Within HSE06, interstitial O near the a-HfO2/a-SiO2 interface (on the a-HfO2 side, 5.3 Å from interface 1, bonds: 2 O at charge +2, 3 Hf at charge -2) (remark: one site in one model; a metastable level; the defect moves or rebonds away from this site; not converged with the cell's size; this method missed its lab check) is found to have an E(0/-1) − EV, with EV of amorphous HfO2 of 2.32 eV, a CTL (0/-1) depth below the a-HfO2 CBM of 3.23 eV, an E(0/-1) − EV, with EV of amorphous SiO2 of 3.07 eV and a CTL (0/-1) depth below the a-SiO2 CBM of 4.41 eV.

interstitial O near the a-HfO2/a-Al2O3 interface (d = 4.9 Å from interface 1 into a-Al2O3, first shell: 2 Al / 1 O (charge 0), 3 Al (charge -2)) was studied in TASK (remark: one site in one model; a metastable level in HSE06; the defect moves or rebonds away from this site; not converged with the cell's size; its depth differs with its charge; the same calculation in HSE06 missed its lab check), where its E(0/-1) − EV, with EV of amorphous HfO2 equals 1.59 eV and its E(-1/-2) − EV, with EV of amorphous HfO2 equals 1.15 eV.